Task: estimate the HSE12s result for the (100) surface of Zr5In [Cmmm] (4.4 Å film).
Answer: work function Φ 3.5 eV

Task: estimate the MACE-MPA-0 (machine-learned potential) result for Ni6TiGe4 [P-6m2].
Answer: ΔE_f -0.4 eV atom⁻¹

Task: estimate the TPSS result for a neutral missing Al atom (V_Al) (site 5 of 6) in ordered Sc0.125Ga0.125Al0.75N [Pm] (supercell of 32 atoms).
Answer: total spin moment per cell 3 Bohr magnetons and maximum local spin moment 0.510 Bohr magnetons

Q: What does DFT (PBEsol) give for an As dopant on a Se site (As_Se) in a sheet of Sn3S4Se2 (As doping level: 16.7%)?
A: The calculated largest eigenvalue gap in the neighborhood of the Fermi level is 0.504 eV and the calculated HOMO-LUMO gap is 0.000 eV.

Task: estimate the r2SCAN meta-GGA result for ordered Li3As0.5Sb0.5 [P-6m2].
Answer: atomic volume 18 Å³/atom

Task: estimate the r2SCAN meta-GGA result for YIrBi(10-10) surface [P-62m] (film 19.7 angstroms in thickness).
Answer: average nearest-neighbour interatomic distance 2.850 angstrom, slab thickness d between the centres of the outermost atoms 18.02 angstrom and shortest interatomic distance 2.709 angstrom

Task: estimate the BEEF-vdW result for a Pd substitutional (Pd_Sb) in A7 antimony (on 1 of 32 sublattice sites) (remark: doubtful: it includes the strain energy of another functional's geometry).
Answer: substitutional energy 0.3 eV

Q: What does MS-PBEl give for a sheet of AuPS2 [Pm] (1 layer) (remark: doubtful)?
A: The electron affinity χ is 3.7 eV.

Q: What does SevenNet-0 (machine-learned potential) give for RuTlF6(11-20) surface [R-3m] (film 11.5 angstroms in thickness)?
A: The specific surface energy is 0.1 J m-2.

Q: What does HSE06 hybrid DFT give for a neutral Sc vacancy (site 2 of 3) in Sc5BiSe4 [Immm] (30-atom cell, from the pure elements) (remark: doubtful: it includes the strain energy of another functional's geometry)?
A: The formation enthalpy is 0.4 eV.

When undoped Al2SiO5 (andalusite, Pnnm) is measured, the band gap is 9.2 eV (300 K, normal-incidence specular reflectance).
Q: What does HLE17 give for a Cr dopant on an Al site (Cr_Al) (6-fold site) in andalusite (Al2SiO5) (on 1 of 8 sublattice sites)?
A: The calculated largest eigenvalue gap in the neighborhood of the Fermi level is 2.528 eV and the calculated HOMO-LUMO gap is 2.528 eV.

Task: estimate the OFR2 result for Tl3InCu2Cl4Br4 [Amm2] (remark: doubtful: it includes the strain energy of another functional's geometry).
Answer: ΔE_f -0.8 eV atom⁻¹

Task: estimate the DFT-LDA result for ordered In0.25Al0.75N(11-20) surface [R3m] (film 6.4 angstroms in thickness).
Answer: electron affinity χ 4.2 eV

Task: estimate the DFT (PBEsol) result for Fe2CoPtNi8 [P2/m].
Answer: unit-cell parameter a 5.010 angstrom, b lattice parameter 3.500 angstrom and unit-cell parameter c 7.891 angstrom

Task: estimate the r2SCAN meta-GGA result for the (100) surface of TaGeSb [P4/nmm] (9.3 Å film).
Answer: work function Φ 4.5 eV

Q: What does HSE12s give for the (010) surface of WTi3O8 [Immm] (9.8 Å film)?
A: The calculated band gap is 0.0 eV.